First-principles data

The point defect Ti_Hf in Hf2CN [R-3m] (12.5% Ti doping) was studied in LDA, where its N(E) within ~0.4 eV of EF equals 0.249 states/eV per atom.
Within r2SCAN, Ti3CN2 [P-1] is found to have a N(E) within ~0.4 eV of EF of 0.343 states/eV per atom.
Within rSCAN, RhCo [P-6m2] is found to have a N(E) within ~0.4 eV of EF of 0.842 states/eV per atom, a spin polarisation in the vicinity of the Fermi level of -41.37 % and a largest on-site spin moment of 2.082 μB.
fcc palladium was studied in PBE+D2 (remark: doubtful: the average over energy may be far from the value at the Fermi level itself, and can even change the other way), where its N(E) within ~0.4 eV of EF equals 1.573 states/eV per atom.
The point defect H_i^× in NaPt3B [P6/mmm] (30 atoms per supercell) was studied in WC, where its N(E) within ~0.4 eV of EF equals 0.276 states/eV per atom.
Within r2SCAN, WC-type tantalum nitride is found to have a N(E) within ~0.4 eV of EF of 0.038 states/eV per atom.
Within vdW-DF, N substituting for O (next to 1 Ir and 2 Ti) in TiIrO4 [Cmmm] (1 in 16) is found to have a N(E) within ~0.4 eV of EF of 0.397 states/eV per atom.
The point defect B_i^× in hcp gold [P63/mmc] (36 atoms per supercell) was studied in PBEsol, where its N(E) within ~0.4 eV of EF equals 0.261 states/eV per atom.